* monoclinic ordered MgS<sub>0.4</sub>Se<sub>0.2</sub>Te<sub>0.4</sub> (Cm): r²SCAN volume per atom 27.3 Å³ per atom
* monoclinic Sr<sub>4</sub>GeSeBr<sub>2</sub> (P2/m): PET-OMAD-S (machine-learned potential) (remark: without LO-TO splitting) highest-frequency Γ mode without LO–TO splitting 173 cm^-1
* monoclinic SrMgO<sub>4</sub> (strontium magnesium oxide) (C2), under biaxial strain of +1.5% in the (100) plane, other dimensions fixed: AM05 conduction-band effective mass 1.38 m0
* Rh7Cd (Fm-3m): WC (remark: without LO-TO splitting) highest-frequency Γ mode without LO–TO splitting 266 cm^-1
* orthorhombic intermetallic YTiPd<sub>6</sub> (Pmm2): LDA density of electronic states g(E) within roughly 0.2 eV on either side of the Fermi level 0.410 states/eV per atom
* WMo6 (C2/m): WC density of electronic states g(E) within roughly 0.2 eV on either side of the Fermi level 0.632 states/eV per atom
* 9R-barium ruthenate (R-3m), (0001) biaxial strain, ε = -2%: r²SCAN computed bandgap energy 0.00 eV
* monoclinic ordered Pd<sub>4</sub>Te<sub>0.5</sub>Se<sub>0.5</sub> (C2), (001) biaxial strain, ε = +1%: HSE06 density of electronic states g(E) within roughly 0.2 eV on either side of the Fermi level 0.468 states/eV per atom
* tetragonal aluminum telluride (I4<sub>1</sub>md), +3.6% uniaxial strain parallel to [110]: HSE06 average transverse strain -1.335 %
* Ru4RhNi (P3m1): HSE06 computed bandgap energy 0.00 eV
* Ti2Cr (I4/mmm), +1.5% biaxial strain in the (001) plane: SCAN density of electronic states g(E) within roughly 0.2 eV on either side of the Fermi level 1.579 states/eV per atom, average electron speed at the Fermi level 2.522 10⁵ m/s, E<sub>strain</sub> 5.155 meV per atom, mean in-plane stress (negative in compression) 3.612 GPa
* Sc3RhGaAl2SnGe (Pm): r²SCAN length of lattice vector a 6.780 Å, length of lattice vector b 4.110 Å, unit-cell edge length c 6.798 Å, density ρ 5.576 g/cm³, ⟨d<sub>NN</sub>⟩ 2.665 Å
* monoclinic KLiMnO<sub>2</sub> (potassium lithium manganese oxide) (C2/m), AFM, alternating (010) planes: HISS volume per atom 13.5 Å³ per atom
* tetragonal K<sub>2</sub>GeBr<sub>6</sub> (I4/m), in the K<sub>2</sub>GeCl<sub>6</sub> lattice: r²SCAN computed smallest valence-to-conduction band gap at the same k-point 0.928 eV
* Sr2CaPBi (#123), at p = 3 GPa: r²SCAN volume per atom 33.5 Å³ per atom
* RbCdSbCl6 (P312): HSE06 formation energy from the elements -1.27 eV/atom
* rhombohedral GST124 (R3m), -1.2% uniaxial strain parallel to [11-20]: r2SCAN+rVV10 E<sub>strain</sub> 0.907 meV per atom, axial stress under uniaxial loading (tensile positive) -0.748 GPa
* CaZnTeSO8 (P3m1): PBEsol (remark: doubtful) hole eff. mass (directional harmonic avg.) 4.495 m0
* Sc6Ru4CuAu (I4/mmm): LDA density of electronic states g(E) within roughly 0.4 eV on either side of the Fermi level 0.512 states/eV per atom
* orthorhombic intermetallic V<sub>4</sub>Pd (Fmmm), 12 GPa: HSE06 K<sub>0</sub> 252 GPa
* Ga5PSb4 (I-4), at 3 GPa: PET-OMAD-S (machine-learned potential) volume per atom 25.2 Å³ per atom
* trigonal HfPtS<sub>3</sub>Te (P3m1): PET-OMat-S (machine-learned potential) (remark: doubtful: it includes the strain energy of another functional's geometry) formation energy from the elements -0.92 eV/atom
* orthorhombic ordered Ba<sub>0.25</sub>Ca<sub>0.75</sub>S (Cmmm), ordered Cmmm structure: PBEsol computed bandgap energy 1.97 eV
* hexagonal intermetallic Ti<sub>5</sub>Ta (P-62m), -2.4% uniaxial strain parallel to [0001]: r²SCAN density of electronic states g(E) within roughly 0.2 eV on either side of the Fermi level 1.335 states/eV per atom, E<sub>strain</sub> 5.615 meV per atom, axial stress under uniaxial loading (tensile positive) -4.369 GPa